First-principles data

When a substitutional nitrogen impurity (N_O) in low-density (4.75 g cm⁻³) amorphous InGaZnO4 (first shell of the O site before the defect is introduced: Ga at 1.82 Å, In at 2.06 and 2.11 Å) is calculated with r2SCAN (remark: a learned potential made the glass; not checked against measurements, and a related check on crystals missed; a single hole may be bound too weakly; one site in one model), the transition level below conduction band (+1/0) is 0.77 eV, the transition level below conduction band (0/-1) is 0.20 eV, the transition level above valence band (+1/0) is 0.83 eV and the transition level above valence band (0/-1) is 1.40 eV.